{"compound": "orthorhombic La4Au2Zn3Ag3 intermetallic", "space_group": "Fmm2, orthorhombic", "method": "vdW-DF-cx", "remark": "doubtful: it includes the strain energy of another functional's geometry", "energy relative to the composition-weighted average of La2AuAg3 and La2AuZn3 in their Pmm2 forms [meV/atom]": -15.38}